Computed values

Compound & Symmetry & Case & Theory & Remark & Result \\
\hline
SrIr$_{2}$Ge$_{2}$ (103) surface & No. 139 & outermost layer Ir, subsurface Ge & r2SCAN & - & shift of the outer Ir atoms toward the vacuum, relative to the slab midplane -0.38 Å \\
ferroelectric lithium metaniobate & - & H dopant on an O site & r²SCAN with HSE06 band edges & further charges may be stable & unpaired electron count at charge +1 0.00; unpaired electron count at charge 0 1 \\
Zn2SnO4 & P4122 & Zn on Sn's site & r²SCAN with HSE06 band edges & further charges may be stable & photoluminescence linewidth at 300 K for recombination of a valence-band hole with the defect in charge state -2 0.42 eV \\
Sr$_{2}$BiGaO$_{6}$ (110) surface & No. 87 & outermost layer a half-occupied layer of Sr$_{2}$O$_{2}$, subsurface O, from the bulk band edges & HSE06 & - & ionization potential 5.98 eV \\